Calculated properties

[mBEEF] SnF3 in Fm-3m, Si substituting for Sn (site 2 of 2), 1 in 8 (remark: doubtful: it includes the strain energy of another functional's geometry): substitution energy = 1.3 eV
[LDA] Ca5MgGa2 in Fmmm, Cd substituting for Ca (14-fold site), 1 in 20 (remark: doubtful: it includes the strain energy of another functional's geometry): substitution energy = 0.0 eV
[r2SCAN] scandium disilicide in C2/c, Lu on the Sc site, site fraction 1/16: substitution energy = 0.1 eV
[PET-OMat-S (machine-learned potential)] Ga₃In₃PSb₅ in Cm, Pb on the In site (next to 1 P and 3 Sb), site fraction 1/9: substitution energy = 0.8 eV
[r2SCAN] TaNb3Al12 in P2/m, Ni substituting for Al (site 1 of 6), 1 in 24: substitution energy = 1.1 eV
[r2SCAN] tricobalt tetraselenide in I4₁/amd, P on the Se site, site fraction 1/16: substitution energy = 0.4 eV
[r2SCAN+rVV10] Sc₂GeSe₄ in I4₁/amd, Al on the Ge site, site fraction 1/4: substitution energy = -1.3 eV
[r2SCAN+rVV10] La₈GeSe₇ in I4/mmm, P on the Se site (site 2 of 2), site fraction 1/14: substitution energy = 0.6 eV
[r2SCAN+rVV10] intermetallic NiGa₅ in I4/mcm, Pt on the Ni site, site fraction 1/4: substitution energy = -0.8 eV
[PBEsol] Ba₄IrO₆ (barium iridium oxide) in R3̄c, Sb on the Ir site, site fraction 1/4: substitution energy = -2.4 eV
[r2SCAN] Rb2PtTe2 in C2/m, Bi substituting for Pt, 1 in 7: substitution energy = 1.2 eV
[SCAN+rVV10] ordered NbAs₀.₅P₀.₅ in C2, Hf on the Nb site (site 5 of 5), site fraction 1/16 (remark: doubtful: it includes the strain energy of another functional's geometry): substitution energy = -0.2 eV
[BEEF-vdW] CuNb₂CS₂ in P3m1, W on the Nb site (3-fold site), site fraction 1/8 (remark: doubtful: it includes the strain energy of another functional's geometry): substitution energy = 1.8 eV
[PET-OMat-S (machine-learned potential)] IrCo2Ga in F-43m, Au substituting for Co (next to 4 Co and 4 Ir), 1 in 16: substitution energy = 0.9 eV
[rev-vdW-DF2] Cd₃PbSe₂Te₂ in Cm, Sb on the Te site (next to 4 Cd), site fraction 1/8 (remark: doubtful: it includes the strain energy of another functional's geometry): substitution energy = 1.3 eV
[HSE06] PdAsS in P213, Br substituting for S, 1 in 8: substitution energy = 0.8 eV
[WC] Ca₂RuSi₂ (calcium ruthenium silicide) in C2/m, Ga on the Si site (3-fold site), site fraction 1/12 (remark: doubtful: it includes the strain energy of another functional's geometry): substitution energy = 0.7 eV
[r2SCAN] CuRhGe (copper rhodium germanide) in P6̄2m, Sn on the Ge site (next to 6 Cu and 3 Rh), site fraction 1/9: substitution energy = 0.6 eV
[r2SCAN+rVV10] Pd₂InO₄ (palladium indium oxide) in C2/c, Ga on the In site, site fraction 1/4 (remark: doubtful: it includes the strain energy of another functional's geometry): substitution energy = 0.3 eV
[HSE06] GaPSe₃Te in P1, Al on the Ga site, site fraction 1/6 (remark: doubtful: it includes the strain energy of another functional's geometry): substitution energy = -0.6 eV
[r2SCAN+SOC] A15 Mo3Sn in Pm-3n, Ti substituting for Sn, 1 in 8: substitution energy = -0.6 eV
[PET-OMat-S+D3(BJ) (machine-learned potential)] Se2S in P21, Sb substituting for Se (site 2 of 2), 1 in 24: substitution energy = 0.2 eV
[r2SCAN] copper germanium sulfide in Imm2, Te on the S site (next to 2 Cu and 2 Ge), site fraction 1/15: substitution energy = 0.8 eV
[LDA] intermetallic Ba₂Mg₄InGa₃ in P4̄m2, Cd on the Mg site (site 2 of 3), site fraction 1/16 (remark: doubtful: it includes the strain energy of another functional's geometry): substitution energy = -0.1 eV
[SevenNet-l3i5+D3(BJ) (machine-learned potential)] ordered Hf₀.₈Ti₀.₂S₂ in P3̄m1, Nb on the Ti site, site fraction 1/4: substitution energy = 1.0 eV
[PBEsol] CrB-type yttrium monosilicide, In on the Si site, site fraction 1/16: substitution energy = 1.1 eV
[HSE06] InGaAlN₃ (indium gallium aluminum nitride) in P6₃mc, Ti on the In site, site fraction 1/8 (remark: doubtful: it includes the strain energy of another functional's geometry): substitution energy = -2.6 eV
[PET-OMat-S+D3(BJ) (machine-learned potential)] LiP in P21/c, Na substituting for Li (9-fold site), 1 in 32: substitution energy = 0.7 eV
[r2SCAN] Ti3Rh2In3 in P-62m, Nb substituting for Ti, 1 in 9: substitution energy = 0.8 eV
[r2SCAN] RbAgO₂ (rubidium silver oxide) in Pmmm, F on the O site, site fraction 1/16: substitution energy = -1.7 eV
[r2SCAN+D3(BJ)] Sb₂AsS₂ in C2/m, Na on the Sb site (5-fold site), site fraction 1/12: substitution energy = -0.7 eV
[PET-OMat-S (machine-learned potential)] ramsdellite-type titanium dioxide, Ce on the Ti site, site fraction 1/8: substitution energy = -0.1 eV